Computed values

Within rev-vdW-DF2, the surface step CH3C(O)CHC(CH2)O* + O* → CH2C(O)CHC(CH2)O* + OH* on the (111) face of molybdenum (remark: this method missed its lab check) is found to have an activation energy E_a (reference: reactants adsorbed separately) of 0.70 eV.